Computed values

crystal, case, theory, remark, thermodynamic transition level ε(+2/+1) relative to the valence band maximum of amorphous In₂O₃ [eV]
O vacancy with added S near the amorphous HfO₂/amorphous In₂O₃ interface, "in the amorphous In₂O₃, 0.6 Å away from interface 1", HSE, one site in one model; one charge is only metastable; the glass itself may hold the carrier; includes a wider rearrangement of the stack; this method missed its lab check, 2.69